crystal; symmetry; system; method; remark; result
monoclinic Ti5MoC6 (titanium molybdenum carbide); C2/m, no. 12; -; MS-B86bl; doubtful: it includes the strain energy of another functional's geometry; energy of formation -0.79 eV/atom
tetragonal ordered PbS0.5Se0.5; P4mm, no. 99; point defect Cl_S, 1 of 8 replaced; r2SCAN meta-GGA; doubtful: it includes the strain energy of another functional's geometry; substitution energy -0.53 eV
monoclinic S1 Se1 Te2 Zr2; Pm, no. 6; nanosheet, 1-layer-thick film; HSE06+D3(BJ); -; computed band gap 0.33 eV
orthorhombic SrPtH4 (strontium platinum hydride); Immm, no. 71; (001) slab, 3.5 Å thick film; HSE06 hybrid DFT; -; electron affinity 3.79 eV
Mg4Hf4Cu3AgZn4; P-43m; -; r2SCAN meta-GGA; -; volume 16.7 Å³/atom
hexagonal intermetallic CeNi2Al3; P6/mmm, no. 191; neutral point defect Ce_Ni, 36-atom host supercell; r2SCAN meta-GGA; -; density of states within about 0.4 eV of the Fermi level 1.268 states/eV per atom
Fe4Pd4Ni5; I4/m; (100) surface, 9.4 Å film; AM05; -; "density of states within about 0.2 eV of the Fermi level 0.851 states/eV per atom; spin polarisation near the Fermi level -64.72 %; largest spin moment on one atom 3.162 μB"
In3Al2NP4; Cm; (010) surface, 5.9 Å film; HSE06 hybrid DFT; -; computed band gap 1.54 eV
triclinic intermetallic PdFe2Cu2Ni2; P-1, no. 2; -; HISS; -; computed band gap 0.00 eV
orthorhombic La2Rh3PtP4 (lanthanum rhodium platinum phosphide); C222, no. 21; point defect Ru_Rh (4-fold site), 1 of 9 replaced; PET-OMat-S (machine-learned potential); -; substitution energy 0.27 eV
monoclinic intermetallic TaZn2Al5; C2/m, no. 12; -; HSE06 hybrid DFT; -; density of states within about 0.4 eV of the Fermi level 0.306 states/eV per atom
La2AsSe; P4/mmm; (110) surface, 15.2 Å film; HISS; doubtful; density of states within about 0.2 eV of the Fermi level 0.335 states/eV per atom
TiSe; P-6m2; Te substituting for Se, 1 in 18; r2SCAN meta-GGA; -; substitution energy 1.52 eV
monoclinic Hg4 O8 S1 Te1; P2, no. 3; nanosheet, 2-layer stack; rev-vdW-DF2; doubtful; electron affinity 6.68 eV
tetragonal ordered Cs1.5Rb0.5S; P-4m2, no. 115; neutral point defect Vac_Cs (site 3 of 3), relative to the pure elements, supercell of 24 atoms; PBEsol+D3(BJ); doubtful: it includes the strain energy of another functional's geometry; defect formation energy 3.21 eV
Ga7AlAs7Sb; R3m; -; M06-SX; -; "computed widest gap near the Fermi level 0.644 eV; computed gap between filled and empty levels 0.644 eV"